## 3-fold coordinated fluorine atom in a 3 nm HfO2 dielectric (1.45 nm SiO2 underlayer, +0.25 V dipole)
VASP (PBEsol, Makov-Payne) results
binding energy: 0.000 eV
log10 of the threshold drift in mV: -0.546
log10 of the gate leakage in A/cm²: -4.51
log10 of the telegraph noise in µV: 2.23